First-principles data

Task: estimate the HSE06 result for BiO12Sb7 [P1] (remark: doubtful: it includes the strain energy of another functional's geometry).
Answer: ΔH_mix relative to Bi2O3 (P21/c) and Sb2O3 (P21/c) 7.497 meV atom⁻¹